Computed values

[G₀W₀@r2SCAN] BeMg2N6Si3 (Pna2_1): calculated excess of the least direct gap over the band gap by G0W0, before the exciton = 0.46 eV
[G₀W₀@r2SCAN] B2BeO4 (R-3): calculated excess of the least direct gap over the band gap by G0W0, before the exciton = 0.00 eV
[G₀W₀@r2SCAN] ZrO2 (P42/nmc): calculated excess of the least direct gap over the band gap by G0W0, before the exciton = 0.09 eV
[G₀W₀@r2SCAN] C26H26O2N10S14 (P-1): calculated excess of the least direct gap over the band gap by G0W0, before the exciton = 0.21 eV
[G₀W₀@r2SCAN] Ba3Nb2O8 (C2/c): calculated excess of the least direct gap over the band gap by G0W0, before the exciton = 0.01 eV
[G₀W₀@r2SCAN] MgB4O7 (magnesium tetraborate) (P6_122): calculated excess of the least direct gap over the band gap by G0W0, before the exciton = 0.01 eV
[G₀W₀@r2SCAN] C28H26O4N8S14 (P-1): calculated excess of the least direct gap over the band gap by G0W0, before the exciton = 0.31 eV
[G₀W₀@r2SCAN] Be5O24Si6Zn7 (P1): calculated excess of the least direct gap over the band gap by G0W0, before the exciton = 0.04 eV
[G₀W₀@r2SCAN] SiO2 (P6222): calculated excess of the least direct gap over the band gap by G0W0, before the exciton = 0.20 eV
[G₀W₀@r2SCAN] Br4KTl (I4_1/a): calculated excess of the least direct gap over the band gap by G0W0, before the exciton = 0.00 eV
[G₀W₀@r2SCAN] CaNb2O8Th (C2): calculated excess of the least direct gap over the band gap by G0W0, before the exciton = 0.16 eV
[G₀W₀@r2SCAN] Ge3O8Si (P3_221): calculated excess of the least direct gap over the band gap by G0W0, before the exciton = 0.06 eV
[G₀W₀@r2SCAN] HfZrO4 (P-4m2): calculated excess of the least direct gap over the band gap by G0W0, before the exciton = 0.08 eV
[G₀W₀@r2SCAN] RbBF4 (rubidium fluoroborate) (Pnma): calculated excess of the least direct gap over the band gap by G0W0, before the exciton = 0.03 eV
[G₀W₀@r2SCAN] ThNI (thorium nitride iodide) (Pmmn): calculated excess of the least direct gap over the band gap by G0W0, before the exciton = 0.30 eV
[G₀W₀@r2SCAN] SrB4O7 (strontium tetraborate) (P2_12_12): calculated excess of the least direct gap over the band gap by G0W0, before the exciton = 0.49 eV
[G₀W₀@r2SCAN] BeC2CaO6 (P-42_1m): calculated excess of the least direct gap over the band gap by G0W0, before the exciton = 0.14 eV
[G₀W₀@r2SCAN] Ac2I3N (Pbcn): calculated excess of the least direct gap over the band gap by G0W0, before the exciton = 0.02 eV
[G₀W₀@r2SCAN] AlB2Ba2F14Li (R3): calculated excess of the least direct gap over the band gap by G0W0, before the exciton = 0.06 eV
[G₀W₀@r2SCAN] BaZrSe3 (barium zirconium selenide) (Pnma): calculated excess of the least direct gap over the band gap by G0W0, before the exciton = 0.00 eV
[G₀W₀@r2SCAN] olivine-type GeMg2S4: calculated excess of the least direct gap over the band gap by G0W0, before the exciton = 0.13 eV
[G₀W₀@r2SCAN] BeHgSe2 (I-42d): calculated excess of the least direct gap over the band gap by G0W0, before the exciton = 0.00 eV
[G₀W₀@r2SCAN] Ag2AlGaS4 (I-4): calculated excess of the least direct gap over the band gap by G0W0, before the exciton = 0.00 eV
[G₀W₀@r2SCAN] As2BaSi2 (P4_2mc): calculated excess of the least direct gap over the band gap by G0W0, before the exciton = 0.13 eV